Simulation summary

- Ca5Pd4Au [P4/mmm]: DFT (r2SCAN) formation energy -0.70 eV per atom
- WCo2Pt [I-4m2]: SevenNet-l3i5 (machine-learned potential) formation energy -0.22 eV per atom
- magnesium orthogermanate (Mg2GeO4) [Fddd]: MACE-MPA-0+D3(BJ) (machine-learned potential) formation energy -2.47 eV per atom
- K3RbCu2Au2Cl4Br8 [P-4m2]: DFT-PBEsol formation energy -1.04 eV per atom
- Co5Al6 [Immm]: MACE-MPA-0 (machine-learned potential) formation energy -0.55 eV per atom
- Cu2SnCl6 [R-3], freestanding sheet, 1 layer: r²SCAN+D3(BJ) formation energy -0.87 eV per atom
- LiLuSeS [P1]: SOGGA formation energy -1.72 eV per atom
- Cr3Ge [Pm-3n]: OFR2 (remark: doubtful: it includes the strain energy of another functional's geometry) formation energy -0.08 eV per atom
- Y5IrZn4 [P4/mmm]: hybrid DFT (HSE06) (remark: doubtful: it includes the strain energy of another functional's geometry) formation energy -0.51 eV per atom
- CaMg4NbO6 [C2/m]: OFR2 (remark: doubtful: it includes the strain energy of another functional's geometry) formation energy -2.42 eV per atom
- ordered Mg1.5Cd0.5TaPd9 [I4mm]: DFT-PBEsol formation energy -0.49 eV per atom
- VMo2O8 [P-3m1]: DFT (r2SCAN) (remark: doubtful: it includes the strain energy of another functional's geometry) formation energy -2.22 eV per atom
- ordered InP0.4As0.6 [C2]: DFT (r2SCAN) formation energy -0.38 eV per atom
- In2SbTe [P4/mmm]: MS-B86bl (remark: doubtful: it includes the strain energy of another functional's geometry) formation energy -0.15 eV per atom
- Al5GaSi6P6 [Cm]: PET-OMat-S (machine-learned potential) formation energy -0.36 eV per atom
- In3Ga2P5 [C2]: DFT-PBEsol formation energy -0.27 eV per atom
- dilithium cyanamide (Li2CN2) [I4/mmm]: DFT (LDA) (remark: doubtful: it includes the strain energy of another functional's geometry) formation energy -0.85 eV per atom
- tantalum monoarsenide (TaAs) [Cmcm]: DFT (r2SCAN) formation energy -0.54 eV per atom
- eta-AuSn4 [Ccce]: BEEF-vdW (remark: doubtful: it includes the strain energy of another functional's geometry) formation energy -0.01 eV per atom; vs observed: AuSn4 (phase not stated): formation enthalpy = -9.25 kcal/mol (298.15 K)
- ZrTa7Co2Ni2 [Cmm2]: SOGGA11 (remark: doubtful: it includes the strain energy of another functional's geometry) formation energy -0.22 eV per atom
- V2CdCl6 [C2/m]: PET-OMat-S (machine-learned potential) (remark: not the ground state; doubtful: it includes the strain energy of another functional's geometry) formation energy -1.31 eV per atom
- TiIr2Ga [I4/mmm]: PET-MAD-S 1.6 (machine-learned potential) formation energy -0.89 eV per atom
- ThOI2 [R3m], freestanding sheet, 1 layer: r²SCAN+D3(BJ) formation energy -2.63 eV per atom
- SrCoN2 [Cmce]: PET-OMat-S (machine-learned potential) formation energy -0.35 eV per atom